formula  space group  system  method  remark  result  expt.
KBe₂BO₃F₂  R32  +0.8% uniaxial strain along [11-20]  mBJ  -  hole effective mass mh* harmonically averaged over directions 4.051 m₀  -
Li₂BiSbO₆  R3  +0.8% biaxial strain in the (0001) plane  DFT (LDA)  doubtful  hole effective mass mh* harmonically averaged over directions 3.171 m₀  -
MgZn2Te3  Imm2  +3% biaxial strain in the (001) plane  DFT (PBE)  -  hole effective mass mh* harmonically averaged over directions 0.245 m₀; strain-induced change in total energy 8.138 meV per atom; direction-averaged in-plane stress σip (positive for tension) 1.403 GPa  -
zinc metasilicate  C2/m  -  vdW-DF  doubtful  hole effective mass mh* harmonically averaged over directions 3.008 m₀  -
K₂NaCl₃  I4/mmm  -1% biaxial strain in the (001) plane  DFT (PBE)  -  hole effective mass mh* harmonically averaged over directions 1.899 m₀; strain-induced change in total energy 1.464 meV per atom; direction-averaged in-plane stress σip (positive for tension) -0.474 GPa  -
MgSc₂HfO₆  P3̄m1  on the lattice of MgAl2HfO6  mBJ  -  hole effective mass mh* harmonically averaged over directions 4.015 m₀  -
Ba3ZrTi2O9  P4/mmm  -  DFT (r2SCAN)  doubtful  hole effective mass mh* harmonically averaged over directions 1.293 m₀  -
SrPbHfTiO₆  I4̄  +2% biaxial strain in the (100) plane, other dimensions held  DFT (PBEsol)  doubtful  hole effective mass mh* harmonically averaged over directions 1.060 m₀  -
tin monocarbide  P3m1  -  DFT (PBE)  -  hole effective mass mh* harmonically averaged over directions 0.180 m₀  -
BeZnSi₂P₄  I4̄  at 4 GPa  DFT (PBE)  -  hole effective mass mh* harmonically averaged over directions 0.297 m₀  -
ordered Mg₀.₅Zn₀.₅Se  Cm  +1.2% uniaxial strain along [001]  GLLB-SC  -  hole effective mass mh* harmonically averaged over directions 0.466 m₀  -
BaSrTi2O6  Pmm2  -  DFT (PBEsol)  doubtful  hole effective mass mh* harmonically averaged over directions 1.143 m₀  -
15R-carborundum  -  +1% uniaxial strain along [0001], other dimensions held  DFT (PBEsol)  -  hole effective mass mh* harmonically averaged over directions 0.693 m₀; strain-induced change in total energy 1.744 meV per atom; uniaxial stress σ (positive in tension) 5.395 GPa  unstrained SiC (phase not stated): hole mass 1 m_e
ScNaF₄  R3̄m  -  DFT (PBE)  doubtful  hole effective mass mh* harmonically averaged over directions 2.801 m₀  -
Li₂ZrWO₆  R3  -  optB88-vdW  -  hole effective mass mh* harmonically averaged over directions 2.250 m₀  -
ordered W₀.₅Mo₀.₅O₃  P4cc  -0.5% biaxial strain in the (001) plane  DFT (PBE)  doubtful  hole effective mass mh* harmonically averaged over directions 1.220 m₀  -